DFT results

[TPSS] boron nitride (BN) (F-43m) (remark: doubtful: it includes the strain energy of another functional's geometry): energy relative to the P63/mmc structure = 54.76 meV/atom
[LDA] h-MgO (P63/mmc), started as wurtzite: energy relative to the P63/mmc structure = 0.00 meV/atom
[rev-vdW-DF2] boron monophosphide (BP) (Fmm2): energy relative to the P63/mmc structure = 10.27 meV/atom
[LDA (VWN)] ferrous sulfide (FeS) (P63mc) (remark: doubtful: it includes the strain energy of another functional's geometry): energy relative to the P63/mmc structure = 83.25 meV/atom
[WC] hafnium mononitride (HfN) (F-43m) (remark: doubtful: it includes the strain energy of another functional's geometry): energy relative to the P63/mmc structure = 297.7 meV/atom
[rigid-ion Morse (force field)] rock-salt strontia: energy relative to the P63/mmc structure = -89.19 meV/atom
[WC] platinum antimonide (PtSb) (Fm-3m) (remark: doubtful: it includes the strain energy of another functional's geometry): energy relative to the P63/mmc structure = 136.9 meV/atom
[PBE+D3(BJ)] 3C-SiC (F-43m): energy relative to the P63/mmc structure = -615.4 meV/atom
[PBE] intermetallic Ba3Ca (Pm-3m): energy relative to the P63/mmc structure = 11.30 meV/atom
[MACE-MPA-0 (machine-learned potential)] manganese germanide (Mn3Ge) (Pm-3m): energy relative to the P63/mmc structure = 5.88 meV/atom
[r2SCAN+rVV10] CuSe (P4/nmm) (remark: doubtful: it includes the strain energy of another functional's geometry): energy relative to the P63/mmc structure = 55.46 meV/atom
[r2SCAN] ST12 germanium (remark: doubtful): energy relative to the P63/mmc structure = 160.7 meV/atom
[CHGNet 0.3.0 (machine-learned potential)] CaMnO3 (Pnma) (remark: not the ground state): energy relative to the P63/mmc structure = -70.81 meV/atom
[PET-OMat-S (machine-learned potential)] zinc-blende GeC (F-43m) (remark: doubtful: it includes the strain energy of another functional's geometry): energy relative to the P63/mmc structure = -458.8 meV/atom
[WC] iron monoarsenide (FeAs) (Fm-3m) (remark: not the ground state; doubtful: it includes the strain energy of another functional's geometry): energy relative to the P63/mmc structure = 373.5 meV/atom
[PET-OMat-S (machine-learned potential)] titanium monoarsenide (TiAs) (Fm-3m): energy relative to the P63/mmc structure = 96.19 meV/atom
[PBEsol] K2CO3 (P21/c): energy relative to the P63/mmc structure = -10.74 meV/atom
[SCC-DFTB (tight binding)] BC8 carbon: energy relative to the P63/mmc structure = 761.9 meV/atom
[PBE] intermetallic TiZn2 (Fd-3m), initial space group Fd-3m (remark: doubtful: it includes the strain energy of another functional's geometry): energy relative to the P63/mmc structure = -25.22 meV/atom
[LDA] cubic perovskite strontium titanium oxide: energy relative to the P63/mmc structure = -61.54 meV/atom
[PBE+D3(BJ)] BaH2 (Fm-3m) (remark: doubtful: it includes the strain energy of another functional's geometry): energy relative to the P63/mmc structure = 33.09 meV/atom
[rVV10] α-cristobalite silicon dioxide: energy relative to the P63/mmc structure = -34.83 meV/atom
[PBE] nickel monoarsenide (NiAs) (P63/mmc), B4-type starting model: energy relative to the P63/mmc structure = 254.0 meV/atom
[revTPSS] β-elemental tin (remark: doubtful: it includes the strain energy of another functional's geometry): energy relative to the P63/mmc structure = -100.3 meV/atom
[MACE-MPA-0 (machine-learned potential)] C15 MgZn2, initial space group Fd-3m: energy relative to the P63/mmc structure = 10.30 meV/atom
[LAK] intermetallic CeNiSn (Pnma), input geometry: Pna21, No. 33 (remark: doubtful: it includes the strain energy of another functional's geometry): energy relative to the P63/mmc structure = -32.63 meV/atom
[PET-OMAD-S (machine-learned potential)] Cs2Se (Pnma): energy relative to the P63/mmc structure = -27.96 meV/atom
[LDA (VWN)] palladium monoantimonide (PdSb) (F-43m) (remark: doubtful: it includes the strain energy of another functional's geometry): energy relative to the P63/mmc structure = 481.8 meV/atom
[RPBE] VN (P63mc) (remark: doubtful: it includes the strain energy of another functional's geometry): energy relative to the P63/mmc structure = 243.9 meV/atom
[LDA] InS (P-6m2) (remark: doubtful: it includes the strain energy of another functional's geometry): energy relative to the P63/mmc structure = -2.30 meV/atom
[PET-OMAD-S (machine-learned potential)] zinc-blende titanium monoantimonide: energy relative to the P63/mmc structure = 832.9 meV/atom
[EAM (force field)] Cu (Fm-3m): energy relative to the P63/mmc structure = -3.93 meV/atom